First-principles data

amorphous oxide of Ga and Zn in the atomic ratio 5:1, O atom (bonded to 3 Ga and 1 Zn; to 3 Ga without the defect; 3.94 Å from the defect) at an O vacancy (charge +2; the missing O was bonded to 2 Ga and 1 Zn; nearest metals Ga at 2.1 Å, Ga at 2.5 Å, Zn at 2.6 Å, Ga at 2.9 Å and Ga at 3.3 Å)
functional: r2SCAN
remark: not checked against measurements; a learned potential made the glass; includes a lasting rearrangement of the glass; without the cell's charged background, about 0.2 eV higher per unit of positive charge; with the core hole its sign may differ
initial-state O 1s core-level shift (CLS) from the mean O binding energy in the defect-free film: -0.95 eV
change in the atom's initial-state O 1s binding energy on introducing the defect: -0.32 eV

amorphous In-Ga-Zn oxide (In:Ga:Zn = 2:3:1), O atom (bonded to 3 In and 1 Ga; 2.91 Å from the defect) at an O vacancy (charge 0; the missing O was bonded to 1 In and 2 Ga; nearest metals In at 1.6 Å, Ga at 1.8 Å, Ga at 2.1 Å, In at 2.9 Å and In at 3.6 Å)
functional: r2SCAN
remark: not checked against measurements; a learned potential made the glass; with the core hole its sign may differ
initial-state O 1s core-level shift (CLS) from the mean O binding energy in the defect-free film: -0.17 eV
change in the atom's initial-state O 1s binding energy on introducing the defect: -0.18 eV

a-In–Ga–Zn–O with cation ratio In:Ga:Zn = 10:1:1, O atom (neighbours Ga at 1.85 Å (which has 4 O), Zn at 1.99 Å (4 O), In at 2.17 Å (6 O), In at 2.43 Å (4 O); 3.06 Å from the defect) at an O vacancy holding two H (charge 0; as two H on metals; the missing O was bonded to 3 In and 1 Ga; nearest metals Ga at 1.8 Å, In at 2.3 Å, In at 2.4 Å, In at 2.5 Å and In at 3.6 Å)
functional: r2SCAN
remark: not checked against measurements; a learned potential made the glass; includes a lasting rearrangement of the glass; with the core hole its sign may differ
initial-state O 1s core-level shift (CLS) from the mean O binding energy in the defect-free film: 0.10 eV
change in the atom's initial-state O 1s binding energy on introducing the defect: -0.49 eV

amorphous oxide of In and Zn in the atomic ratio 1:3, O atom (bonded to 2 In and 2 Zn; 2.45 Å from the defect) at an O vacancy with one H 4.1 Å away (charge -1; as H on metal; the missing O was bonded to 1 In and 3 Zn; the metals nearest to the vacant site are In at 1.4 Å, Zn at 1.8 Å, Zn at 2.1 Å, Zn at 2.7 Å and Zn at 3.3 Å)
functional: r2SCAN
remark: not checked against measurements; a learned potential made the glass; it may ionize in a larger cell; metals trap two of the electrons, and in HSE06 such forms are almost never as stable as charge +1; without the cell's charged background, about 0.2 eV higher per unit of positive charge; with the core hole its sign may differ
initial-state O 1s core-level shift (CLS) from the mean O binding energy in the defect-free film: -0.03 eV
change in the atom's initial-state O 1s binding energy on introducing the defect: -0.40 eV